crystal  system  functional  remark  ΔE_B(In 3d) with respect to the pristine-film In average [eV]
am-InGaZnO4  In atom (with a share of the trapped electrons; neighbours O at 2.10, 2.12 and 2.15 Å; nearest metal Ga at 3.12 Å; 1.69 Å from the defect) at an O vacancy (charge 0; the missing O was bonded to 3 In and 1 Ga; nearest metals In at 1.7 Å, In at 2.2 Å, Ga at 2.2 Å, In at 2.3 Å and Ga at 3.5 Å)  HSE06 ΔSCF on r2SCAN geometries  not checked against measurements; a learned potential made the glass; it may ionize in a larger cell  -0.96